Task: estimate the harmonic transition-state theory on r²SCAN+rVV10//rev-vdW-DF2 result for the reaction Ru(CH2CHCHCH2)(PhEt)* + O* → Ru(PhEt)* + CH2CHCHCH2O* on Ru(0001) (PhEt: ethylbenzene) (remark: the same calculation in rev-vdW-DF2 missed its lab check on barriers; a bond is so stretched that an adsorbate may be little more than its pieces; the barrier may be far too high, as the path may not begin at the reactant's lowest pose; only an estimate, as no saddle converged).
Answer: log10 of the forward reaction rate per site in s⁻¹ at unit coverages and 200 °C -9.8, log10 of the forward reaction rate per site in s⁻¹ at unit coverages and 300 °C -5.9 and log10 of the forward reaction rate per site in s⁻¹ at unit coverages and 400 °C -3.2

Task: estimate the harmonic transition-state theory on RPBE//rev-vdW-DF2 result for the reaction Si2H6* → SiH3SiH2* + H* on Si-terminated tetragonal MoSi2(112) precovered with 8.1 Cl per nm² (1.24 nm² cell) (remark: the surface itself rearranges; the layer has a lower arrangement that the search missed; the saddle has no imaginary mode on a rigid slab; the layer rearranges into a higher form than its reference, and a lower one may exist; may include a further rebuilding of the surface; the reactant is unbound in this method, so this means little).
Answer: log10 kf(200 °C) in s⁻¹ -2.7, log10 kf(300 °C) in s⁻¹ -0.4 and log10 kf(400 °C) in s⁻¹ 1.3

Task: estimate the harmonic transition-state theory on optB88-vdW//rev-vdW-DF2 result for CH2CHCC* + O* → CHCHCC* + OH* on Rh(100) (remark: the same calculation in rev-vdW-DF2 missed its lab check on barriers).
Answer: log10 of the forward reaction rate per site in s⁻¹ at unit coverages and 200 °C -0.1, log10 of the forward reaction rate per site in s⁻¹ at unit coverages and 300 °C 2.1, log10 of the forward reaction rate per site in s⁻¹ at unit coverages and 400 °C 3.7 and log10 of the site-normalized backward rate constant in s⁻¹ at unit coverages, 300 °C 1.8

Q: What does harmonic transition-state theory on RPBE//rev-vdW-DF2 give for CH2CCH* + O* → CHCCH* + OH* on Ir(100)?
A: The log10 of the forward reaction rate per site in s⁻¹ at unit coverages and 200 °C is 3.1, the log10 of the forward reaction rate per site in s⁻¹ at unit coverages and 300 °C is 4.8, the log10 of the forward reaction rate per site in s⁻¹ at unit coverages and 400 °C is 6.0 and the log10 of the site-normalized backward rate constant in s⁻¹ at unit coverages, 300 °C is 7.3.

Q: What does harmonic transition-state theory on r²SCAN+rVV10//rev-vdW-DF2 give for the decomposition of surface-bound CH3CH2OH to surface-bound CH3CHOH and H on Mo(110) with 8.9 coadsorbed Cl atoms per nm² (1.12 nm² of surface per periodic cell) (remark: the same calculation in rev-vdW-DF2 missed its lab check on clean surfaces' barriers; the layer rearranges into a higher form than its reference, and a lower one may exist; only an estimate, as no saddle converged)?
A: The log10 kf(200 °C) in s⁻¹ is -2.9, the log10 kf(300 °C) in s⁻¹ is -0.4, the log10 kf(400 °C) in s⁻¹ is 1.4 and the log10 γ (reaction probability per gas-phase collision with the surface, no blocking by the layer, 300 °C) is -13.3.

Task: estimate the harmonic transition-state theory on rev-vdW-DF2 result for the reaction Ru(CH3CH(CH2)CH3)Cl(CO)3* → Ru(CH3C(CH2)CH3)Cl(CO)3* + H* on Al/Ru-terminated RuAl(110) (remark: this method missed its lab check on barriers; a ligand is bound by another atom than usual).
Answer: log10 kf(200 °C) in s⁻¹ 1.7, log10 kf(300 °C) in s⁻¹ 3.6, log10 kf(400 °C) in s⁻¹ 5.0 and log10 of the site-normalized backward rate constant in s⁻¹ at unit coverages, 300 °C -2.2

Task: estimate the harmonic transition-state theory on rev-vdW-DF2 result for SiI2CH2CHCH2(ads) → SiICH2CHCH2(ads) + I(ads) on CoSi2(110) with mixed Co/Si termination (remark: this method missed its lab check on barriers).
Answer: log10 kf(200 °C) in s⁻¹ 11.7, log10 kf(300 °C) in s⁻¹ 11.9 and log10 kf(400 °C) in s⁻¹ 12.0